First-principles data

| Crystal | Theory | Remark | net Bader charge of Ti in the -1 charge state [e] | M_tot (spin only, q = -2) [Bohr magnetons] | Minimum Ti–Se distance for defect charge -2 [Å] | net Bader charge of Ti in the -2 charge state [e] |
|---|---|---|---|---|---|---|
| substitutional Ti at the W site in a freestanding 2H-WSe2 monolayer under a compressive biaxial strain of 2% | HSE06 | such sites, shapes and spins missed their lab check | 1.57 | 0.0 | 2.51 | 1.56 |